Formula; Symmetry; Functional; Remark; Alloy formation enthalpy from the Pm-3m parent compounds LaAlO₃ and YAlO₃ [meV per atom]
LaYAl2O6; P4/mmm; SevenNet-0 (machine-learned potential); -; 2.319
LaY2Al3O9; P-3m1; WC; doubtful: it includes the strain energy of another functional's geometry; 3.774
Al₄Y₃LaO₁₂; Im-3m, no. 229; HSE; doubtful: it includes the strain energy of another functional's geometry; 3.766